Computed values

At the SevenNet-l3i5 (machine-learned potential) level, Zr$_{3}$GeO$_{8}$ in Amm2, orthorhombic shows a frequency of the lowest Γ-point optical mode (negative values denote imaginary frequencies) of 48.76 cm-1. At the LDA level, intermetallic MgHf in R$\bar{3}$m, rhombohedral shows a frequency of the lowest Γ-point optical mode (negative values denote imaginary frequencies) of 110.2 cm-1.